{"compound": "Sr2Ti2O3Se3", "space_group": "Cmmm", "method": "PBE", "longest distance from O to its first shell of neighbours [Å]": 1.953}
{"compound": "InScAl₂O₆", "space_group": "P2₁/c", "system": "(001) biaxial strain, ε = -1%", "method": "PBE", "longest distance from O to its first shell of neighbours [Å]": 1.857, "strain normal to the (001) plane [%]": 0.556}
{"compound": "theta-aluminum(III) oxide", "system": "(001) biaxial strain, ε = -1.6%", "method": "PBEsol", "longest distance from O to its first shell of neighbours [Å]": 1.976, "strain normal to the (001) plane [%]": 0.976}
{"compound": "lithium iron(III) diphosphate (LiFeP₂O₇)", "space_group": "P2₁", "system": "(001) biaxial strain, ε = -1.5%", "method": "PBEsol", "longest distance from O to its first shell of neighbours [Å]": 1.618, "strain normal to the (001) plane [%]": 0.821}
{"compound": "SnHfSiO₆", "space_group": "P2", "system": "under uniaxial strain of +3% in the [010] direction", "method": "LDA", "longest distance from O to its first shell of neighbours [Å]": 1.921, "mean transverse strain [%]": -1.405}
{"compound": "HfO2", "space_group": "Pca21", "system": "+2.4% uniaxial strain along [100]", "method": "PBEsol", "longest distance from O to its first shell of neighbours [Å]": 2.278, "mean transverse strain [%]": -0.568}
{"compound": "GeSiN2O", "space_group": "Cc", "system": "+1% biaxial strain in the (001) plane", "method": "PBEsol", "longest distance from O to its first shell of neighbours [Å]": 1.773, "strain normal to the (001) plane [%]": -0.236}
{"compound": "hafnium titanate (HfTiO₄)", "space_group": "P2₁2₁2", "system": "(001) biaxial strain, ε = -3%", "method": "PBE", "longest distance from O to its first shell of neighbours [Å]": 2.194, "strain normal to the (001) plane [%]": 3.273}
{"compound": "NaMnO2", "space_group": "P-1", "system": "+0.5% uniaxial strain along [001]", "method": "PBE", "longest distance from O to its first shell of neighbours [Å]": 1.926, "mean transverse strain [%]": -0.109}
{"compound": "monocalcium ferrite (CaFe₂O₄)", "space_group": "Cmcm", "system": "under uniaxial strain of -2% in the [001] direction", "method": "PBEsol", "longest distance from O to its first shell of neighbours [Å]": 2.092, "mean transverse strain [%]": 0.296}
{"compound": "HfZr₂O₆", "space_group": "Immm", "system": "at p = 16 GPa", "method": "PBEsol", "longest distance from O to its first shell of neighbours [Å]": 2.155, "change in volume [%]": -5.330}
{"compound": "HfZr₂TiO₈", "space_group": "Pmm2", "system": "at p = 3 GPa", "method": "PBEsol", "longest distance from O to its first shell of neighbours [Å]": 2.602, "change in volume [%]": -1.127}